DFT results

1. LiInS2 (P-4m2): GGA-PBEsol bulk modulus B<sub>0</sub> 42 GPa